| compound | theory | remark | result |
|---|---|---|---|
| β-Ga$_{1.75}$Al$_{0.25}$O$_{3}$/β-Ga$_{2}$O$_{3}$ heterostructure on a (001) β-In$_{0.25}$Ga$_{1.75}$O$_{3}$ substrate | a dielectric-dependent hybrid+SOC | this method failed a lab check: barrier for holes | hole barrier from the first layer into the second 0.013 eV |
| amorphous La0.8Sr0.2O1.4 on 4H-SiC | r2SCAN | a learned potential made the glass | insulator density 5.525 g/cm³; insulator's optical permittivity 3.875 |
| Ca0.5Ba0.5SnO3/KSb0.25Ta0.75O3 heterostructure on a (001) KSb0.25Ta0.75O3 substrate | a dielectric-dependent hybrid+SOC | - | hole barrier from the first layer into the second -0.327 eV; calculated first layer's gap 4.237 eV; calculated second layer's gap 4.124 eV |
| Sb on 3C-SiC(110) | r2SCAN | - | interface energy 2.11 J/m² |
| cubic SrZrO$_{3}$ (100) grown on MgO (100) | r2SCAN+rVV10 with HSE06 band edges | - | valence offset (film less substrate) 0.04 eV; conduction offset (film less substrate) -1.81 eV |
| R-3m Bi2Te2S(0001) on R-3 Zn2SiO4(21-31) | r2SCAN+rVV10 with HSE06 band edges | - | valence offset (film less substrate) 1.93 eV |
| Mg$_{0.75}$Cd$_{0.25}$S/In$_{0.3125}$Ga$_{0.6875}$P$_{0.875}$Sb$_{0.125}$ heterostructure on a (110) Ge substrate | HSE06+SOC | - | hole barrier from the first layer into the second -2.151 eV; calculated first layer's gap 3.708 eV; calculated second layer's gap 1.626 eV |
| GaSb/InAs0.625Sb0.375 on InAs(001) | HSE06+SOC | a layer has next to no gap | electron barrier from the first layer into the second -0.759 eV; hole barrier from the first layer into the second 0.171 eV; calculated first layer's gap 0.610 eV; calculated second layer's gap 0.022 eV |